Computed values

SrCrSnAs2 [I4mm] was studied in r2SCAN, where its maximum local moment m_max equals 3.30 μ_B, its μ_0M_s equals 0.00 T, its Fermi-level spin polarization magnitude equals 0.00 % and its energy of the lowest non-ferromagnetic order relative to the ferromagnetic state equals -68 meV per magnetic atom.
Mn2Fe2OsF15 [R-3c] was studied in r2SCAN+U, where its E_form equals -2.5 eV/atom.
Within r2SCAN, TiCrSn4 [F222] is found to have an E_form of 0.0 eV/atom.
Within r2SCAN+rVV10, HgCd2BeTe4 [Pmn2_1] is found to have a V/N of 31 Å3/atom.
Within r2SCAN, Co3Si [I4/mcm] (remark: the magnetic order is undecided) is found to have a net magnetization of 0.2 μB per atom.
Sr3Ti2TcO9 [P-3m1] was studied in r2SCAN+U, where its energy gain ΔE of the spin-spiral (SS) state vs. the lowest collinear state equals 7.7 meV per magnetic atom, its magnitude of the spin-spiral wave vector q equals 432 ° per nm, its modulation period of the spiral spin structure equals 8 Å and its deviation from collinearity of the nearest mutually rotated spins in the spin spiral equals 60 deg.
Within r2SCAN, BaY2Mg2C3 [R-3m] is found to have an E_form of 0.2 eV/atom.
Within r2SCAN, NiAl2O4 [P4122] is found to have a shear modulus of 118 GPa and an E-modulus of 303 GPa.